Computed values

Formula, Space group, Method, Result
Ta₆V₂CrCo₃, "Immm, no. 71", PBEsol+DMFT, calculated E_gap 0.00 eV
KLa₂TaS₄O₂, "P-1, no. 2", MACE-MPA-0 (machine-learned potential), frequency of the lowest Γ-point optical mode (negative values denote imaginary frequencies) 59.57 cm-1